DFT results

r²SCAN+rVV10 predicts that orthorhombic PdSe2 (space group Pbca) has a mass density of 6.67 g/cc, an energy relative to competing phases of 8 meV per atom, a cohesive energy of 3.58 eV/atom and an electronic density of states at the Fermi level N(E$_{F}$) of 0.04 per eV per atom. In the lab, it shows a density of 6.77 g/cm³ (distorted pyrite-type orthorhombic).
r2SCAN gives the (011) surface of Ni3Ru2Al6 (space group Immm) (no spin) a work function Φ of 4.02 eV.
r2SCAN gives Zn$_{3}$Be$_{4}$O$_{7}$ (space group P6$_{3}$, hexagonal) a V/N of 8.7 Å³/atom.
r²SCAN+U+rVV10 predicts that La$_{2}$CuO$_{2}$(O$_{2}$)$_{2}$ (space group P$\bar{1}$, triclinic) has a mass density of 6.53 g/cc and an energy relative to competing phases of 114 meV per atom.
HSE06 predicts that CeHfO$_{2}$N (space group Pna2$_{1}$, orthorhombic) has a computed min. direct gap of 3.36 eV and a computed band gap with SOC of 3.28 eV.
r2SCAN predicts that Sc$_{12}$AlSe$_{16}$ (space group I$\bar{4}$3m, cubic) (face: (1 0 0)) has a proportion of the equilibrium crystal habit covered by {100} faces of 100 %.
HSE06 gives CaAl$_{2}$Se$_{4}$ (space group I$\bar{4}$, tetragonal) a computed band gap of 4.04 eV.
r²SCAN+rVV10 predicts that Mg$_{2}$Sc$_{2}$O$_{5}$ (space group R$\bar{3}$m, rhombohedral) has a V/N of 10.9 Å³/atom.
r²SCANh gives CsMgSb (space group P4/nmm, tetragonal) a computed band gap of 1.57 eV.
r²SCAN+U gives Ca$_{2}$Mo$_{3}$O$_{8}$ (space group P$\bar{1}$, triclinic) an E$_{f}$(V_O) at the surface of 4.60 eV.
r²SCAN+rVV10 gives MoRe$_{2}$As$_{7}$ (space group I4/mmm, tetragonal) (NM calculation) a formation energy of -0.22 eV/atom.
r²SCAN+rVV10 predicts that a (021) slab of Tl$_{2}$Sn$_{2}$S$_{5}$ (space group C2/c, monoclinic) has an E$_{surf}$ of 0.34 J/m2.
r²SCAN+rVV10, against HSE06's band edges predicts that Sb on Te's site in LiZn2InTe4 (space group P2221) has an acceptor ionization energy ΔE$_{A}$ from the valence band edge of 0.91 eV, a depth of the deepest CTL from the closest band edge of 0.91 eV, an acceptor PL peak energy of 0.61 eV and a defect capture barrier E$_{b}$ (classical) of 0.25 eV.
r²SCAN+rVV10 gives the (011) surface of NiIrSn2 (space group Pnnm) (no spin) an E$_{surf}$ of 1.56 J/m2.
r2SCAN gives Zr3O2 (space group R-3c) a compression modulus of 189 GPa.
r2SCAN gives Li2Be8C3N2 (space group R-3m) a V/N of 6.9 Å³/atom.
band alignment in G0W0 (on r²SCAN's bands) gives a (121) slab of Cs$_{5}$HI$_{4}$ (space group P4/m, tetragonal) (against: Si) (remark: about 0.6 eV more on a face of like energy; the crystal distorts in a learned potential) a G0W0 conduction band offset at the most stable surface relative to silicon of 4.45 eV.
HSE06 gives HfZrO4 (space group Pban) a computed band gap of 5.99 eV.
r²SCAN+rVV10 predicts that TaMo$_{2}$B$_{2}$ (space group P4/mbm, tetragonal) has a V/N of 11.7 Å³/atom.
HSE06 predicts that Y2Zn2S5 (space group C2/c) has a computed min. direct gap of 3.72 eV.
r²SCAN+rVV10 predicts that Sr$_{3}$SiO (space group Pnma, orthorhombic) has a mass density of 4.03 g/cc, an energy relative to competing phases of -24 meV per atom and a cohesive energy of 4.23 eV/atom.
r2SCAN predicts that Ge$_{2}$IrO$_{6}$ (space group Cmmm, orthorhombic) has a modulus of elasticity in shear of 128 GPa and a Young's modulus of 331 GPa.
r2SCAN predicts that La$_{23}$RuO$_{26}$(O$_{2}$)$_{11}$ (space group Pm, monoclinic) has a formation energy of -3.03 eV/atom.
r2SCAN predicts that RbGa$_{4}$O(OH)$_{3}$F$_{8}$ (space group P1, triclinic) (NM calculation) has a computed band gap of 3.62 eV.